Calculations on the complex formed by a vanadium-on-Si substitution and a P-on-Si substitution in 4H-SiC [P6_3mc] (4H polytype, charge 0, spin 1, on the quasi-cubic site of Si and the quasi-cubic site of Si, about C1 symmetry, nucleus: Si with 4 C at 1.84 to 1.90 Å, 3.09 Å from the atom with the most spin, mean of 2 alike) with PBEsol on HSE06 geometries yield a ∫(ρ↑ − ρ↓) dV over the atom's Voronoi cell of 0.013 electrons.
With r2SCAN on HSE06 geometries, we obtain for the point defect Hg(C) in diamond (C) (charge 0, spin 1, about C2v symmetry, nucleus: C with 4 C at 1.53 to 1.58 Å, 3.8 Å from the atom with the most spin, mean of 2 alike) a ∫(ρ↑ − ρ↓) dV over the atom's Voronoi cell of 0.011 electrons.
With DD-PBE0 on HSE06 geometries, we obtain for the (H(i) + Ta(Hf)) complex in monoclinic HfO2 [P2_1/c] (charge +1, spin 1/2, about C1 symmetry, nucleus: Hf with 7 O at 2.04 to 2.24 Å, 3.41 Å from the atom with the most spin) (remark: this charge is never the stable one) a ∫(ρ↑ − ρ↓) dV over the atom's Voronoi cell of 0.004 electrons.
With PBEsol on HSE06 geometries, we obtain for the (Se(Si) + Bi(Si)) complex in Si (charge 0, spin 1/2, about C3v symmetry, nucleus: Si with 4 Si at 2.34 to 2.36 Å, 5.79 Å from the atom with the most spin, mean of 3 alike) (remark: probably depends on the cell's size) a ∫(ρ↑ − ρ↓) dV over the atom's Voronoi cell of 0.006 electrons.
With PBEsol on HSE06 geometries, we obtain for the point defect Ag(Zr) in baddeleyite (ZrO2) (charge -2, spin 1/2, about C1 symmetry, nucleus: Ag with 4 O at 2.07 to 2.21 Å, part of the defect and with the most spin) a ∫(ρ↑ − ρ↓) dV over the atom's Voronoi cell of 0.444 electrons.
With PBEsol on HSE06 geometries, we obtain for the (Ti(Hf) + F(O)) complex in zircon-type HfSiO4 (charge 0, spin 1/2, about Cs symmetry, nucleus: Hf with 8 O at 2.11 to 2.27 Å, 3.57 Å from the atom with the most spin) a ∫(ρ↑ − ρ↓) dV over the atom's Voronoi cell of 0.004 electrons.
Calculations on the (Ta(Hf) + Al(Hf)) complex in ordered Hf0.5Zr0.5O2 [Pc] (polar orthorhombic phase, Hf and Zr in alternate (001) planes, charge -1, spin 1/2, about C1 symmetry, nucleus: Zr with 7 O at 2.02 to 2.31 Å, 3.43 Å from the atom with the most spin) with DD-PBE0 on HSE06 geometries yield a ∫(ρ↑ − ρ↓) dV over the atom's Voronoi cell of 0.012 electrons.
Calculations on interstitial vanadium in Ge (at the measured lattice, charge +2, spin 3/2, about Td symmetry, nucleus: Ge with 4 Ge at 2.44 to 2.52 Å and 1 V at 2.58 Å, 2.58 Å from the atom with the most spin, mean of 4 alike) with HSE06 yield a ∫(ρ↑ − ρ↓) dV over the atom's Voronoi cell of 0.005 electrons, a l = 0 projected spin population in the atom's PAW sphere of -0.005 electrons, a l = 1 component of the spin population in the atom's PAW sphere of -0.021 electrons and a d-orbital spin population in the atom's PAW sphere of 0.010 electrons.